We ran r2SCAN with half a core hole on an O atom (neighbours Ga at 2.00 Å (which has 5 O), Zn at 2.03 Å (5 O), Zn at 2.08 Å (4 O), In at 2.10 Å (4 O); 2.91 Å from the defect) at an O vacancy (charge +2; the missing O was bonded to 1 In, 1 Ga and 1 Zn; nearest metals In at 2.6 Å, Zn at 2.9 Å and Zn at 3.4 Å) in amorphous InGaZnO4 of low density (5.24 g/cm³) (1 eV broadening, energy scale calibrated to ZnO's measured peak) (remark: such values missed their lab check; a learned potential made the glass; includes a lasting rearrangement of the glass) and found that its photon energy at which the O K-edge absorption cross section first reaches 0.25 Mb is 530.87 eV, its E_centroid (O K-edge XAS, 528–548 eV) is 538.60 eV, its O K-edge XANES peak energy (peak 1 of 2) is 535.5 eV and its O K-edge NEXAFS peak energy (2nd peak out of 2) is 539.8 eV.